{"compound": "clean (-111) face of m-HfO2", "system": "reaction MeOH → OMe* + H* (dissociative adsorption), computational cell spanning 1.31 nm^2", "method": "r2SCAN+rVV10", "remark": "charges from the smooth valence density", "q_Bader of the atoms that came from the gas, at the transition state [e]": -0.02, "net Bader charge on the gas-derived atoms with the products adsorbed [e]": 0.03}
{"compound": "adsorbate-free AlN(10-10)", "system": "etch step CF3I(g) → CF2 (on 1 Al) + F (on 1 Al) + I (on 1 Al), where the CF2 is held only through its F, with no bond from its C to the surface (CF3I breaking its C-I bond), lateral cell size: 0.93 nm²", "method": "r2SCAN+rVV10", "remark": "charges from the smooth valence density", "Σq_Bader (gas-derived atoms, TS) [e]": -0.36}